Simulation summary

## CsBiSnCl$_{6}$ [P312, No. 149], tin-119 Mössbauer spectra
r2SCAN+rVV10 results
isomer shift at Sn nuclei (CaSnO$_{3}$ or SnO$_{2}$ standard): 4.42 mm/s
tin quadrupole splitting Δ: -0.08 mm/s
tin electric field gradient (V$_{zz}$): 0.92 ×10²¹ V/m²
η$_{Q}$(Sn): 0.00

## Pt$_{9}$Zn$_{2}$Sn [P4/mmm, No. 123], tin-119 Mössbauer spectra
DFT (r2SCAN) results
isomer shift at Sn nuclei (CaSnO$_{3}$ or SnO$_{2}$ standard): 1.46 mm/s
tin quadrupole splitting Δ: -0.19 mm/s
tin electric field gradient (V$_{zz}$): 2.32 ×10²¹ V/m²
η$_{Q}$(Sn): 0.00

## BaPd$_{2}$SnSb [P4/nmm, No. 129], tin-119 Mössbauer spectra
DFT (r2SCAN) results
isomer shift at Sn nuclei (CaSnO$_{3}$ or SnO$_{2}$ standard): 1.96 mm/s
tin quadrupole splitting Δ: 1.11 mm/s
tin electric field gradient (V$_{zz}$): -13.4 ×10²¹ V/m²
η$_{Q}$(Sn): 0.00

## Ti$_{3}$Rh$_{2}$Sn$_{3}$ [P$\bar{6}$2m, No. 189], tin-119 Mössbauer spectra
DFT (r2SCAN) results
isomer shift at Sn nuclei (CaSnO$_{3}$ or SnO$_{2}$ standard): 1.77 mm/s
tin quadrupole splitting Δ: 1.14 mm/s
tin electric field gradient (V$_{zz}$): -13.5 ×10²¹ V/m²
η$_{Q}$(Sn): 0.31

## SnSi2As4 [P-42m], 119Sn Mössbauer spectrum
DFT (r2SCAN) results
isomer shift at Sn nuclei (CaSnO$_{3}$ or SnO$_{2}$ standard): 1.92 mm/s
tin quadrupole splitting Δ: 0.23 mm/s
tin electric field gradient (V$_{zz}$): -2.72 ×10²¹ V/m²
η$_{Q}$(Sn): 0.00

## Y6SnS4 [Cmcm], 119Sn Mössbauer spectrum
DFT (r2SCAN) results
isomer shift at Sn nuclei (CaSnO$_{3}$ or SnO$_{2}$ standard): 1.79 mm/s
tin quadrupole splitting Δ: 1.06 mm/s
tin electric field gradient (V$_{zz}$): -12.1 ×10²¹ V/m²
η$_{Q}$(Sn): 0.61

## SrRh$_{2}$SnP [P4/nmm, No. 129], tin-119 Mössbauer spectra
DFT (r2SCAN) results
isomer shift at Sn nuclei (CaSnO$_{3}$ or SnO$_{2}$ standard): 1.70 mm/s
tin quadrupole splitting Δ: 1.08 mm/s
tin electric field gradient (V$_{zz}$): -13.1 ×10²¹ V/m²
η$_{Q}$(Sn): 0.00

## Ag$_{2}$SnAsS$_{4}$ [P1, No. 1], tin-119 Mössbauer spectra
DFT (r2SCAN) results
isomer shift at Sn nuclei (CaSnO$_{3}$ or SnO$_{2}$ standard): 2.84 mm/s
tin quadrupole splitting Δ: 0.68 mm/s
tin electric field gradient (V$_{zz}$): -7.94 ×10²¹ V/m²
η$_{Q}$(Sn): 0.48

## AgCrSnS$_{3}$ [Cmcm, No. 63], tin-119 Mössbauer spectra
DFT (r2SCAN) results
isomer shift at Sn nuclei (CaSnO$_{3}$ or SnO$_{2}$ standard): 2.51 mm/s
tin quadrupole splitting Δ: 1.42 mm/s
tin electric field gradient (V$_{zz}$): -17.1 ×10²¹ V/m²
η$_{Q}$(Sn): 0.00

## Ti$_{4}$Sn$_{2}$BN [P$\bar{3}$m1, No. 164], tin-119 Mössbauer spectra
DFT (r2SCAN) results
isomer shift at Sn nuclei (CaSnO$_{3}$ or SnO$_{2}$ standard): 2.07 mm/s
tin quadrupole splitting Δ: 2.47 mm/s
tin electric field gradient (V$_{zz}$): -29.8 ×10²¹ V/m²
η$_{Q}$(Sn): 0.00

## MgRh2Sn [Fm-3m], 119Sn Mössbauer spectrum
DFT (r2SCAN) results
isomer shift at Sn nuclei (CaSnO$_{3}$ or SnO$_{2}$ standard): 1.23 mm/s
tin quadrupole splitting Δ: 0.00 mm/s

## LaMg$_{2}$Ag$_{2}$Sn$_{2}$ [R$\bar{3}$m, No. 166], tin-119 Mössbauer spectra
DFT (r2SCAN) results
isomer shift at Sn nuclei (CaSnO$_{3}$ or SnO$_{2}$ standard): 1.90 mm/s
tin quadrupole splitting Δ: -0.28 mm/s
tin electric field gradient (V$_{zz}$): 3.37 ×10²¹ V/m²
η$_{Q}$(Sn): 0.00